First-principles data

compound & symmetry & system & method & remark & result \\
\hline
gas-phase reaction RuCpI(CO)2 → RuCpI(CO) + CO & - & - & a collision-limit estimate on PBE0-D3(BJ) & not checked against measurements & log10 of an upper bound on the high-pressure rate constant in s⁻¹ (200 °C) -2.1; log10 of an upper bound on the high-pressure rate constant in s⁻¹ (300 °C) 1.5; log10 of an upper bound on the high-pressure rate constant in s⁻¹ (400 °C) 3.9 \\
Ir(CH$_2$CHCH) adspecies on the Si-terminated (011) surface of IrSi (cell axes b < a < c) & - & - & rev-vdW-DF2 & - & net Bader charge on the adsorbate -1.28 e; work function change on adsorption (one adsorbate per 1.57 nm²) -0.26 eV; highest harmonic wavenumber of the adsorbate 3076 cm-1 \\
amorphous InGaZnO_x (In/Ga/Zn molar ratio 1/1/4) & - & O atom (bonded to 4 Zn; 3.56 Å from the defect) at an O vacancy holding one H (charge +1; as H on metal; the missing O was bonded to 4 Zn; nearest metals Zn at 2.1 Å, Zn at 2.3 Å, Zn at 2.4 Å, Zn at 2.6 Å and Zn at 3.3 Å) & LAK on r2SCAN geometries & such values missed their lab check; a learned potential made the glass; includes a lasting rearrangement of the glass & quadrupole coupling C_Q of ¹⁷O -2.03 MHz \\
InCl$_2$ + CH$_3$Cl abstraction channel of the gas-phase InCl$_3$ + CH$_3$ reaction & - & - & CCSD(T)//ωB97X-D3(BJ) & - & reaction enthalpy at 298 K 16.9 kJ/mol \\
AlMe2Cl adsorbed on α-cristobalite SiO2(101) with 4.9 Cl per nm² & - & coverage 0.61 per nm², reacted: split into AlCH3Cl2 (with Cl from the surface, on Cl) and CH3 (on Si), 1 Al-C bond opened & RPBE-D3//r2SCAN+rVV10 & not checked against measurements; counts from the monomer, though the vapour can be largely dimers; other products may be lower & reactive adsorption energy from the gas (negative if exothermic) -1.20 eV \\
quartz-type germanium dioxide & - & interstitial H atom (H$_\text{i}$), q = 0, S = 1/2, approximately C1 symmetry & r2SCAN on HSE06 geometries & this charge is never the stable one & net spin on all the Ge atoms 0.50 electrons; net spin on all the H atoms 0.02 electrons; net spin on all the O atoms 0.48 electrons \\
bond scission of adsorbed CNH that gives CN* and H* on ruthenium (0001) & - & - & rev-vdW-DF2 & this method missed its lab check & activation barrier from the adsorbed reactant 0.88 eV \\
molybdenum disilicide & I4/mmm & Si-site vacancy (VSi) & DFT (r2SCAN) & - & relaxation volume (225-site supercell) -2.1 Å³; distance from the vacant site to the nearest Si atom 2.45 Å \\